Q: What does PBEsol give for K2VBr6 (space group Fm-3m) (spins ferromagnetic)?
A: The electronic DOS in a window of about ±0.4 eV centered on the Fermi energy is 0.442 states/eV per atom, the DOS spin polarization near E_F is 95.80 % and the maximum spin magnetic moment on a single atom is 1.060 μB.

Q: What does HSEsol give for rhombohedral In₂Ge₃S₃Te₃ (space group R3m)?
A: The electronic DOS in a window of about ±0.4 eV centered on the Fermi energy is 0.170 states/eV per atom.

Q: What does r2SCAN give for orthorhombic intermetallic Co₆Sn₅Al (space group Cmmm) (spin-paired calculation)?
A: The electronic DOS in a window of about ±0.4 eV centered on the Fermi energy is 0.903 states/eV per atom and the relative energy (reference: run with ferromagnetic initial moments) is 218.8 meV per Co atom.

Task: estimate the r2SCAN result for monoclinic beryllium cadmium tin sulfide (Be₄CdSnS₆) (space group P2/m).
Answer: electronic DOS in a window of about ±0.4 eV centered on the Fermi energy 0.031 states/eV per atom

In the lab, TaNbWMo (Im-3m) shows a Young's modulus of 220 GPa (296 K, from compression stress-strain curve, compression test).
Q: What does PBEsol give for TaNbWMo (space group P-43m)?
A: The electronic DOS in a window of about ±0.4 eV centered on the Fermi energy is 0.700 states/eV per atom, the G_H is 87.62 GPa, the E_VRH is 235.1 GPa, the largest normal-mode wavenumber at the simulation cell's Brillouin-zone center is 247.0 cm-1, the energy relative to the ordered F4̄3m structure is -2.153 meV per atom and the Voigt-Reuss-Hill Poisson ratio ν_VRH is 0.341.

Task: estimate the LDA result for Mg4NiPtS8 (space group C2/m) (+1.6% uniaxial strain along [100], other dimensions held) (remark: doubtful: the average over energy may be far from the value at the Fermi level itself, and can even change the other way).
Answer: electronic DOS in a window of about ±0.4 eV centered on the Fermi energy 0.388 states/eV per atom

Task: estimate the r2SCAN result for tetragonal intermetallic Ti₂NbMo₅ (space group I4/mmm).
Answer: electronic DOS in a window of about ±0.4 eV centered on the Fermi energy 0.987 states/eV per atom

Task: estimate the r2SCAN result for orthorhombic ordered Mg₀.₂₅Cd₀.₇₅NbBi (space group Amm2) (lattice fixed to that of MgCd₃Hf₄Bi₄) (remark: doubtful).
Answer: electronic DOS in a window of about ±0.4 eV centered on the Fermi energy 0.469 states/eV per atom

Q: What does HSE06 give for MnNi5Ga6 (space group Immm) (-1% biaxial strain in the (001) plane) (remark: not the ground state; doubtful: it relaxed to a cell whose proportions differ from the given one's by over 8%)?
A: The electronic DOS in a window of about ±0.4 eV centered on the Fermi energy is 0.266 states/eV per atom, the DOS spin polarization near E_F is -9.44 %, the maximum spin magnetic moment on a single atom is 4.066 μB, the E_strained − E_unstrained is 1.709 meV per atom and the mean biaxial stress (tension positive) is -2.158 GPa.

Q: What does PBEsol give for tetragonal intermetallic Pt₅Ni₃ (space group P4/mmm) (FM spin arrangement)?
A: The electronic DOS in a window of about ±0.4 eV centered on the Fermi energy is 1.466 states/eV per atom, the DOS spin polarization near E_F is -31.10 % and the maximum spin magnetic moment on a single atom is 0.772 μB.

Q: What does HSEsol+SOC give for monoclinic La₈Sb₃As₂S₃ (space group C2/m)?
A: The electronic DOS in a window of about ±0.4 eV centered on the Fermi energy is 0.305 states/eV per atom.

Q: What does PBEsol give for CoPt6Ni5 (space group Cmmm)?
A: The electronic DOS in a window of about ±0.4 eV centered on the Fermi energy is 1.414 states/eV per atom, the DOS spin polarization near E_F is -37.71 % and the maximum spin magnetic moment on a single atom is 1.938 μB.

Task: estimate the PBEsol result for monoclinic ordered Ge₂.₅Si₁.₅C₃ (space group Cm) (-1% (001) biaxial strain).
Answer: electronic DOS in a window of about ±0.4 eV centered on the Fermi energy 0.110 states/eV per atom, E_strained − E_unstrained 2.677 meV per atom and mean biaxial stress (tension positive) -2.993 GPa

Task: estimate the OFR2 result for rhombohedral ordered In₂.₅Al₀.₅As₀.₅P₃.₅ (space group R3m).
Answer: electronic DOS in a window of about ±0.4 eV centered on the Fermi energy 0.139 states/eV per atom

Task: estimate the WC result for orthorhombic intermetallic Zr₃Sc₃Rh₄In₆ (space group Amm2) (at 4 gigapascals).
Answer: electronic DOS in a window of about ±0.4 eV centered on the Fermi energy 0.585 states/eV per atom

Task: estimate the AM05 result for VAu6Ni (space group P4/mmm).
Answer: electronic DOS in a window of about ±0.4 eV centered on the Fermi energy 1.021 states/eV per atom and maximum spin magnetic moment on a single atom 2.380 μB